{"compound": "tetragonal MoAlSb", "space_group": "I4mm, No. 107", "system": "(100) surface plane, film thickness 8.6 Å", "method": "SevenNet-0 (machine-learned potential)", "γ_surf [J/m²]": 0.9}
{"compound": "rhombohedral Fe3Ga2", "space_group": "R-3m, No. 166", "system": "(11-20) surface plane, film thickness 6.1 Å", "method": "PBEsol", "γ_surf [J/m²]": 2.1}
{"compound": "Hf3BSe3", "space_group": "P21/m", "system": "(010) surface, 7.1 Å film", "method": "HSE06", "remark": "doubtful: it includes the strain energy of another functional's geometry", "γ_surf [J/m²]": 1.5}
{"compound": "Sr2CaAg6", "space_group": "P6/mmm", "system": "(10-10) surface, 7.1 Å film", "method": "r2SCAN", "γ_surf [J/m²]": 0.8}
{"compound": "tetragonal LaRhGa", "space_group": "P4/nmm, No. 129", "system": "(100) surface plane, film thickness 8.6 Å", "method": "mBEEF", "remark": "doubtful: it includes the strain energy of another functional's geometry", "γ_surf [J/m²]": 1.0}
{"compound": "tetragonal Hf2PdCu2", "space_group": "P4/mbm, No. 127", "system": "(101) surface plane, film thickness 12.3 Å", "method": "PBEsol", "γ_surf [J/m²]": 2.0}
{"compound": "RbIO2F2", "space_group": "Pca21", "system": "(100) surface, 8.4 Å film", "method": "HSE06", "γ_surf [J/m²]": 0.2}
{"compound": "CsLaTe2", "space_group": "R-3m", "system": "(11-20) surface, 9.4 Å film", "method": "r2SCAN+D3(BJ)-ATM", "γ_surf [J/m²]": 0.5}